DFT results

compound	functional	remark	segregation energy referenced to the solute's lowest-energy site in bulk Cu (negative values favor segregation) [eV]
Mn diffusion along the Σ3 (112)[1-10] symmetric tilt grain boundary in fcc Cu	DFT (PBEsol)	the same calculation in r2SCAN missed its lab check	-0.09